polar orthorhombic HfO2 in Pca21, defect pair of Al on the Hf site and Al on the Hf site (Al_{Hf}–Al_{Hf}), charge -1, spin 1/2, about C1 symmetry, nucleus: Hf with 7 O at 2.05 to 2.31 Å, 3.56 Å from the atom with the most spin | DD-PBE0 on HSE06 geometries (remark: this charge is never the stable one; the electron may be partly the host's own) | integrated spin magnetization in the atom's Voronoi volume 0.001 electrons
β-Ga2O3, defect pair of C on the O site and Sn on the Ga site (C_{O}–Sn_{Ga}), charge 0, spin 1/2, on the Ga site with 6 O at a mean 2.00 Å and the O site with 3 Ga at a mean 1.87 Å, about Cs symmetry, nucleus: Sn with 1 C at 2.01 Å and 5 O at 2.05 to 2.18 Å, part of the defect, 2.01 Å from the atom with the most spin | HSE (remark: this charge is never the stable one) | integrated spin magnetization in the atom's Voronoi volume 0.008 electrons | s-orbital spin population in the atom's PAW sphere -0.014 electrons | atomic d spin population ρd (PAW sphere) 0.014 electrons | atomic f spin population ρf (PAW sphere) 0.008 electrons
zinc-blende GaAs in F-43m, vanadium (V, which isn't a vacancy) on Ga's site, charge 0, spin 1, about Td symmetry, nucleus: Ga with 4 As at 2.45 to 2.46 Å, 4.02 Å from the atom with the most spin, mean of 12 alike | PBEsol on HSE06 geometries | integrated spin magnetization in the atom's Voronoi volume 0.008 electrons
4H-SiC in P63mc, defect pair of a Si-on-C antisite defect and Ti on the Si site (Si_{C}–Ti_{Si}), 4H polytype, charge -1, spin 1/2, on the quasi-cubic site of C and the quasi-cubic site of Si, about Cs symmetry, nucleus: C with 4 Si at 1.87 to 1.89 Å, 3.99 Å from the atom with the most spin, mean of 2 alike | r²SCAN on HSE06 geometries (remark: a mean over unlike nuclei or directions) | integrated spin magnetization in the atom's Voronoi volume 0.014 electrons
beta-Si3N4, Ag on the Si site (Ag_{Si}), charge -2, spin 1/2, about Cs symmetry, nucleus: Si with 4 N at 1.66 to 1.75 Å, 3.13 Å from the atom with the most spin | r²SCAN on HSE06 geometries | integrated spin magnetization in the atom's Voronoi volume 0.003 electrons
ordered Hf0.5Zr0.5O2 in Pc, defect pair of C on the O site and C on the O site (C_{O}–C_{O}), polar orthorhombic phase, Hf and Zr in alternate (001) planes, charge -1, spin 1/2, on the O site with 2 Hf and 2 Zr at a mean 2.19 Å and the O site with 2 Hf and 2 Zr at a mean 2.19 Å, about C1 symmetry, nucleus: Hf with 6 O at 2.04 to 2.28 Å and 1 C at 2.48 Å, 3.55 Å from the atom with the most spin, mean of 2 alike | HSE (remark: this charge is never the stable one) | integrated spin magnetization in the atom's Voronoi volume 0.066 electrons | s-orbital spin population in the atom's PAW sphere 0.002 electrons | p-orbital spin population in the atom's PAW sphere 0.003 electrons | atomic d spin population ρd (PAW sphere) 0.051 electrons
HfSiO4 in I41/amd, P on Si's site next to a vacancy of O, charge 0, spin 1/2, about Cs symmetry, nucleus: P with 3 O at 1.61 to 1.64 Å, part of the defect, 3.06 Å from the atom with the most spin | HSE (remark: this charge is never the stable one) | integrated spin magnetization in the atom's Voronoi volume 0.140 electrons | s-orbital spin population in the atom's PAW sphere 0.049 electrons | p-orbital spin population in the atom's PAW sphere 0.021 electrons | atomic d spin population ρd (PAW sphere) 0.013 electrons
ZB InP, defect pair of a P-on-In antisite defect and a P-on-In antisite defect (P_{In}–P_{In}), charge +1, spin 1/2, about C1 symmetry, nucleus: In with 4 P at 2.54 to 2.61 Å, 6.35 Å from the atom with the most spin | r²SCAN on HSE06 geometries (remark: this charge is never the stable one) | integrated spin magnetization in the atom's Voronoi volume 0.015 electrons